First-principles data

the reaction cyclo[C(C(C)(CH))CCC(CH3)(O)CHCH]* + O* → cyclo[C(C(C)2)CCC(CH3)(O)CHCH]* + OH* on Ru(10-11) / r2SCAN+rVV10//rev-vdW-DF2 (remark: the same calculation in rev-vdW-DF2 missed its lab check) / energy barrier measured from the isolated adsorbed reactants 1.98 eV
amorphous In-Ga-Zn oxide (In:Ga:Zn = 3:1:2), O atom (bonded to 2 Ga and 1 Zn at 1.83 to 1.96 Å), defect-free, quenched sample 1 / LAK on r2SCAN geometries (remark: such values missed their lab check; a learned potential made the glass) / ¹⁷O C_Q 5.01 MHz
amorphous HfO<sub>2</sub> on single-layer WSe<sub>2</sub>, Hf atom (bonded to 7 O at 1.98 to 2.34 Å; 2.0 Å from the defect's centre; 2.9 Å into the amorphous HfO2 from the interface) at an O dangling bond (backed by two Hf) (charge -1; 1.6 Å into the amorphous HfO2 from the interface) in a stack / PBEsol ΔSCF on HSE06+D3(BJ) geometries (remark: atoms' shifts narrowly missed their lab check; one small model of the interface; the frozen core made Hf's shifts 21% too large in test molecules) / Hf 4f core-level shift relative to the same atom in the defect-free structure -0.55 eV / Hf 4f ΔBE, initial-state part (with defect minus without, same atom) -0.55 eV / core-hole screening contribution to the Hf 4f shift with respect to the same atom in the absence of the defect 0.00 eV
model native oxide of Mo: a-MoO<sub>3</sub>, 4.1 OH nm⁻², reaction O-H* + HfCl4 → O-HfCl3* + HCl at a full inhibitor layer of (dimethylamino)trimethylsilane (bound by SiMe3(NMe2) + H* → SiC3H9* + C2H7N; 2.7 per nm²), less one molecule per cell,, 1.46 nm² supercell, gas pressure 10 Pa / transition-state theory on optB88-vdW//r2SCAN+rVV10 (remark: not checked against measurements; a surface atom is drawn up, over an unknown barrier; one patch of a glass that a learned potential made; with estimated vibrations) / lg(k<sub>des</sub>/s⁻¹) for gaseous product desorption, T = 250 °C 12.8
native copper oxide modeled as Cu<sub>2</sub>O(100) with 5.6 bridging OH nm⁻², MoCl5 adsorbed on a full inhibitor layer of acetic acid (bound by AcOH + OH* → C2H3O2* + H2O; 5.6 per nm²), 1.43 nm² supercell, gas pressure 10 Pa / transition-state theory on r2SCAN+rVV10 (remark: not checked against measurements; its electronic state is in doubt; with estimated vibrations) / log10 θ<sub>eq</sub> of the intact molecule at 400 °C, neglecting reactions -5.6
the gas-phase dissociative electron attachment e⁻ + NbS → Nb⁻ + S / r2SCAN-D4//ωB97X-D3(BJ) (remark: not checked against measurements; an atom's spin-orbit lowering may be too small) / 0 K thermochemical limit for the reaction 4.92 eV
a-SiO<sub>2</sub> slab with 4.1 surface OH per nm², reaction O-H* + Ru(chd)(CO)3 → O-Ru(CO)3(chd·H)* (Ru(chd)(CO)3 = tricarbonyl(1,3-cyclohexadiene)ruthenium) at a full inhibitor layer of trimethoxy(propyl)silane (bound by Si(nPr)(OMe)3 + H* → SiC5H13O2* + CH4O; 2.8 per nm²), less one molecule per cell,, 1.45 nm² supercell / ωB97M-V//r2SCAN+rVV10 (remark: not checked against measurements; one patch of a glass that a learned potential made; the slab has a lower form) / ΔE<sub>TS</sub> (vs. separated reactants) 0.73 eV / reaction barrier from the adsorbed state 1.50 eV / change in transition-state energy due to the inhibitor (inhibited − uninhibited, most favorable site on each) 0.84 eV / reaction energy to the adsorbed products, relative to the separated reactants 0.40 eV
Na-Sc co-doped wurtzite ZnO with 4.17% Na and 4.17% Sc on the cation sites, zero stress, one Zn<sub>44</sub>Na<sub>2</sub>Sc<sub>2</sub>O<sub>48</sub> special quasirandom structure (SQS), single-domain / DFT-r2SCAN (remark: not checked against measurements) / second-order elastic constant C11 199 GPa / second-order elastic constant C12 123 GPa / second-order elastic constant C13 109 GPa / second-order elastic constant C33 193 GPa / second-order elastic constant C44 37 GPa
gas-phase dissociative ionization e⁻ + GaMe2(CH2Ph) → GaMe2⁺ + CH2Ph + 2 e⁻ / B2GP-PLYP-D3(BJ)//ωB97X-D3(BJ) (remark: not checked against measurements; spin-contaminated) / 0 K thermochemical limit for the reaction 8.78 eV
otherwise clean silicon (001)-(2×1) surface, reaction Cl* + H* → HCl(g) (recombinative desorption) at neighbouring atoms of two dimers in one row (Si-Cl and Si-H), 2.36 nm² surface cell / rev-vdW-DF2//r2SCAN+rVV10 (remark: r2SCAN+rVV10 missed its lab check on barriers; no saddle was found) / forward reaction barrier, E<sub>a</sub>,fwd 2.35 eV
gas-phase dissociative electron attachment e⁻ + c-C4H6F2 → C4H6F (SMILES F[C]1CCC1) + F⁻, parent molecule: 1,1-difluorocyclobutane / CCSD(T)//ωB97X-D3(BJ) (remark: not checked against measurements) / 0 K thermochemical limit for the reaction 1.90 eV
uncovered (111) face of rhodium, surface Rh atom (bonded to 9 Rh, and to C of the adsorbate; 0.2 Å above the adsorbate-free surface's top heavy atom; one of 2 alike) beside intact adsorbed aniline, 1.01 nm⁻² coverage / PBEsol ΔSCF on r2SCAN+rVV10 geometries (remark: its lab check passed, but had no case like this) / binding energy of the Rh 3d5/2 photoemission line (zero at the Fermi level, calibrated using one measured line) 306.84 eV / rhodium 3d5/2 core-electron binding energy shift (ΔCEBE) from the same level in the substrate -0.38 eV
amorphous In-Zn-O with In:Zn = 1:2, In atom (neighbours O at 2.09, 2.09, 2.10 and 2.19 Å; nearest metal Zn at 2.99 Å; 2.03 Å from the defect) with the most spin in its sphere at an O vacancy (charge +1; the missing O was bonded to 2 In and 2 Zn; nearest metals In at 2.0 Å, Zn at 2.1 Å, In at 2.2 Å, Zn at 2.9 Å and Zn at 3.5 Å) / LAK on r2SCAN geometries (remark: a learned potential made the glass; it may ionize in a larger cell; this form is never the stable one in HSE06) / s-orbital spin population in the atom's PAW sphere 0.041 electrons / p spin population ρ<sub>p</sub> inside the atom's PAW sphere 0.043 electrons / l = 2 spin population in the atom's PAW augmentation sphere 0.010 electrons
polar orthorhombic (Pca21) Hf0.5Zr0.5O2 with Ge on 3.12% of the cation sites, stress-free, one quasi-random Zr16Hf15GeO64 cell / DFT-PBEsol (remark: not checked against measurements) / polycrystalline bulk modulus in the Hill approximation 206 GPa / modulus of rigidity (Hill average) 103 GPa
decomposition of surface-bound CH<sub>3</sub>C(C)O to surface-bound CH<sub>3</sub>CC and oxygen adatom on Cu(111) / harmonic transition-state theory on rev-vdW-DF2 (remark: this method missed its lab check on barriers) / log10 k<sub>fwd</sub> (s⁻¹) at 200 °C 0.8 / log10 k<sub>fwd</sub> (s⁻¹) at 300 °C 2.9 / log10 k<sub>fwd</sub> (s⁻¹) at 400 °C 4.3 / log10 of the reverse rate constant in s⁻¹ at 300 °C, per site at unit coverages 4.6
gas-phase reaction Ru(C6H6)(tmm) → Ru(C6H6) + tmm, tmm: trimethylenemethane / a collision-limit estimate on ωB97M-V//PBE0-D3(BJ) with Lindemann falloff (remark: not checked against measurements; unsure, as CCSD(T) disagrees; a species has a lower, rearranged form) / log10 of an upper bound on the rate constant in s⁻¹ at 300 °C, in 100 Pa of N<sub>2</sub> -22.2